Formula  Space group  measured  Method  Empirical Vickers hardness estimate [GPa]  Polycrystalline longitudinal sound velocity [km s⁻¹]  Isotropic aggregate V$_S$ [km s⁻¹]  Elastic-constant Debye temperature T$_D$ [K]
diamond-cubic Ge  Fd-3m  Vickers hardness = 780 kgf/mm² (diamond), longitudinal speed of sound = 5.41 km/s, transverse speed of sound = 3.26 km/s, Debye temperature = 370 K (diamond, 0 K)  GFN1-xTB (tight binding)  4.942  4.780  2.572  294.8